ZrRu<sub>3</sub>C (Pm-3m, no. 221) (r2SCAN structure) was studied in r²SCAN, where its product of bulk resistivity and electron mean free path, ρ₀λ, for constant mean free path equals 16.5 ×10⁻¹⁶ Ω m².

Li<sub>2</sub>CdPb (Fm-3m, no. 225) (r2SCAN structure) was studied in r²SCAN with spin–orbit coupling, where its product of bulk resistivity and electron mean free path, ρ₀λ, for constant mean free path equals 14.0 ×10⁻¹⁶ Ω m².

Within HSE06, La<sub>3</sub>ZrSb<sub>5</sub> (P6<sub>3</sub>/mcm, no. 193) (r2SCAN structure) (remark: without dispersion, so weakly bound layers or chains may lie too far apart) is found to have a resistivity–mean free path product for transport along a, constant-λ approximation of 57.8 ×10⁻¹⁶ Ω m², a (ρ₀λ)_c, constant mean free path of 19.3 ×10⁻¹⁶ Ω m² and a ratio λ/⟨σ⟩ of mean free path to direction-averaged conductivity (constant λ) of 34.7 ×10⁻¹⁶ Ω m².

Zr<sub>5</sub>InPb<sub>3</sub> (P6<sub>3</sub>/mcm, no. 193) (r2SCAN structure) was studied in GGA-PBEsol, where its resistivity–mean free path product for transport along a, constant-λ approximation equals 38.0 ×10⁻¹⁶ Ω m², its (ρ₀λ)_c, constant mean free path equals 13.9 ×10⁻¹⁶ Ω m² and its ratio λ/⟨σ⟩ of mean free path to direction-averaged conductivity (constant λ) equals 24.0 ×10⁻¹⁶ Ω m².

CsCl-type MgRh (Pm-3m) was studied in LAK (remark: not checked against measurements), where its product of bulk resistivity and electron mean free path, ρ₀λ, for constant mean free path equals 7.73 ×10⁻¹⁶ Ω m².

Ca<sub>3</sub>Ni<sub>7</sub>B<sub>2</sub> (R-3m, no. 166) (r2SCAN structure) was studied in HSE06, where its resistivity–mean free path product for transport along a, constant-λ approximation equals 44.2 ×10⁻¹⁶ Ω m², its (ρ₀λ)_c, constant mean free path equals 28.8 ×10⁻¹⁶ Ω m² and its ratio λ/⟨σ⟩ of mean free path to direction-averaged conductivity (constant λ) equals 37.5 ×10⁻¹⁶ Ω m².

Within RPBE, α-MoSi<sub>2</sub> (remark: not checked against measurements) is found to have a resistivity–mean free path product for transport along a, constant-λ approximation of 62.0 ×10⁻¹⁶ Ω m², a (ρ₀λ)_c, constant mean free path of 45.1 ×10⁻¹⁶ Ω m² and an orientation-averaged ρ₀λ figure of merit in the constant-mean-free-path approximation of 55.1 ×10⁻¹⁶ Ω m².

Al (Fm-3m, no. 225) was studied in HSE06 (remark: not checked against measurements), where its product of bulk resistivity and electron mean free path, ρ₀λ, for constant mean free path equals 5.20 ×10⁻¹⁶ Ω m².

CrB-type VB (r2SCAN structure, axes c < a < b) was studied in HSE06, where its resistivity–mean free path product for transport along a, constant-λ approximation equals 19.6 ×10⁻¹⁶ Ω m², its (ρ₀λ)_b, constant mean free path equals 13.2 ×10⁻¹⁶ Ω m², its (ρ₀λ)_c, constant mean free path equals 12.5 ×10⁻¹⁶ Ω m² and its ratio λ/⟨σ⟩ of mean free path to direction-averaged conductivity (constant λ) equals 14.5 ×10⁻¹⁶ Ω m².

AlB2-type ScB2 (P6/mmm) was studied in HSE06 (remark: not checked against measurements), where its resistivity–mean free path product for transport along a, constant-λ approximation equals 11.0 ×10⁻¹⁶ Ω m², its (ρ₀λ)_c, constant mean free path equals 12.6 ×10⁻¹⁶ Ω m² and its orientation-averaged ρ₀λ figure of merit in the constant-mean-free-path approximation equals 11.5 ×10⁻¹⁶ Ω m².

Within LAK, SrCa<sub>2</sub>In<sub>2</sub>Ge (Cmcm, no. 63) (r2SCAN structure, axes a < b < c) is found to have a resistivity–mean free path product for transport along a, constant-λ approximation of 14.5 ×10⁻¹⁶ Ω m², a (ρ₀λ)_b, constant mean free path of 96.2 ×10⁻¹⁶ Ω m², a (ρ₀λ)_c, constant mean free path of 111 ×10⁻¹⁶ Ω m² and a ratio λ/⟨σ⟩ of mean free path to direction-averaged conductivity (constant λ) of 33.9 ×10⁻¹⁶ Ω m².

Heusler ScPd<sub>2</sub>In (Fm-3m, no. 225) (r2SCAN structure) was studied in r²SCAN (remark: the lattice has imaginary phonons at 295 K in one or more functionals), where its product of bulk resistivity and electron mean free path, ρ₀λ, for constant mean free path equals 9.97 ×10⁻¹⁶ Ω m².

L12 Cu<sub>3</sub>Au was studied in HSE06 (remark: not checked against measurements), where its product of bulk resistivity and electron mean free path, ρ₀λ, for constant mean free path equals 9.49 ×10⁻¹⁶ Ω m².

Li3Ga2 (R-3m) (r2SCAN structure) was studied in HSE06, where its resistivity–mean free path product for transport along a, constant-λ approximation equals 14.6 ×10⁻¹⁶ Ω m², its (ρ₀λ)_c, constant mean free path equals 17.9 ×10⁻¹⁶ Ω m² and its ratio λ/⟨σ⟩ of mean free path to direction-averaged conductivity (constant λ) equals 15.5 ×10⁻¹⁶ Ω m².

Os (P6<sub>3</sub>/mmc, no. 194) was studied in r²SCAN (VASP) (remark: not checked against measurements), where its resistivity–mean free path product for transport along a, constant-λ approximation equals 6.56 ×10⁻¹⁶ Ω m², its (ρ₀λ)_c, constant mean free path equals 4.38 ×10⁻¹⁶ Ω m² and its orientation-averaged ρ₀λ figure of merit in the constant-mean-free-path approximation equals 5.63 ×10⁻¹⁶ Ω m².

LuPt<sub>2</sub>Si<sub>2</sub> (I4/mmm, no. 139) was studied in LAK (remark: not checked against measurements; the lattice has imaginary phonons at 295 K in one or more functionals), where its resistivity–mean free path product for transport along a, constant-λ approximation equals 12.7 ×10⁻¹⁶ Ω m², its (ρ₀λ)_c, constant mean free path equals 9.31 ×10⁻¹⁶ Ω m² and its orientation-averaged ρ₀λ figure of merit in the constant-mean-free-path approximation equals 11.3 ×10⁻¹⁶ Ω m².

Within r²SCAN with spin–orbit coupling, HfVP (Pnma, no. 62) (r2SCAN structure, axes b < a < c) is found to have a resistivity–mean free path product for transport along a, constant-λ approximation of 20.9 ×10⁻¹⁶ Ω m², a (ρ₀λ)_b, constant mean free path of 29.3 ×10⁻¹⁶ Ω m², a (ρ₀λ)_c, constant mean free path of 22.4 ×10⁻¹⁶ Ω m² and a ratio λ/⟨σ⟩ of mean free path to direction-averaged conductivity (constant λ) of 23.7 ×10⁻¹⁶ Ω m².

Within HSE06, LaNi<sub>2</sub>Sn<sub>2</sub> (P4/nmm, no. 129) (r2SCAN structure) is found to have a resistivity–mean free path product for transport along a, constant-λ approximation of 12.1 ×10⁻¹⁶ Ω m², a (ρ₀λ)_c, constant mean free path of 16.7 ×10⁻¹⁶ Ω m² and a ratio λ/⟨σ⟩ of mean free path to direction-averaged conductivity (constant λ) of 13.3 ×10⁻¹⁶ Ω m².

Within HSE06, η-MgZn<sub>2</sub> (r2SCAN structure) is found to have a resistivity–mean free path product for transport along a, constant-λ approximation of 16.0 ×10⁻¹⁶ Ω m², a (ρ₀λ)_c, constant mean free path of 16.5 ×10⁻¹⁶ Ω m² and a ratio λ/⟨σ⟩ of mean free path to direction-averaged conductivity (constant λ) of 16.2 ×10⁻¹⁶ Ω m².

Within r²SCAN with spin–orbit coupling, L21 Ni<sub>2</sub>HfAl (remark: not checked against measurements) is found to have a product of bulk resistivity and electron mean free path, ρ₀λ, for constant mean free path of 9.86 ×10⁻¹⁶ Ω m².

Within r²SCAN, SrAu<sub>2</sub>Ge<sub>2</sub> (I4/mmm, no. 139) (r2SCAN structure) is found to have a resistivity–mean free path product for transport along a, constant-λ approximation of 17.1 ×10⁻¹⁶ Ω m², a (ρ₀λ)_c, constant mean free path of 10.9 ×10⁻¹⁶ Ω m² and a ratio λ/⟨σ⟩ of mean free path to direction-averaged conductivity (constant λ) of 14.4 ×10⁻¹⁶ Ω m².

Within r²SCAN with spin–orbit coupling, Ni2VAl (Fm-3m) (remark: not checked against measurements; the lattice has imaginary phonons at 295 K in one or more functionals) is found to have a product of bulk resistivity and electron mean free path, ρ₀λ, for constant mean free path of 11.1 ×10⁻¹⁶ Ω m².

L12 ScPd<sub>3</sub> (Pm-3m, no. 221) was studied in RPBE (remark: not checked against measurements), where its product of bulk resistivity and electron mean free path, ρ₀λ, for constant mean free path equals 12.4 ×10⁻¹⁶ Ω m².

Heusler ScPd<sub>2</sub>Sn (Fm-3m, no. 225) (r2SCAN structure) was studied in LAK, where its product of bulk resistivity and electron mean free path, ρ₀λ, for constant mean free path equals 13.9 ×10⁻¹⁶ Ω m².